Calculated properties

crystal & space group & method & result \\
\hline
trigonal LiVO$_2$ & P3m1, #156 & r2SCAN+U & net magnetic moment μ 0.00 μ_B/atom \\
tetragonal CsSr$_2$Cr$_2$F$_{11}$ & I4/mmm, #139 & r2SCAN+U & volume 15.8 A^3/atom \\
rhombohedral TlTaS$_3$ & R$\bar{3}$, #148 & r2SCAN+rVV10 & ΔE$_f$ -0.90 eV/atom \\
tetragonal ScTiNi$_2$Sn & P4/mbm, #127 & r2SCAN & shear modulus 60.3 GPa; E 156 GPa \\
N2S3Cl2 & P21 & r2SCAN+D4 & volume 21.4 A^3/atom \\
monoclinic KNO$_2$ & P2$_1$/c, #14 & r2SCAN & net magnetic moment μ 0.00 μ_B/atom \\
tetragonal Rb$_3$Mo$_2$NBr$_6$ & I4/mmm, #139 & r2SCAN+U+rVV10 & volume 32.0 A^3/atom \\
tetragonal PtCOCl$_2$ & I$\bar{4}$m2, #119 & r2SCAN+D4 & net magnetic moment μ 0.00 μ_B/atom \\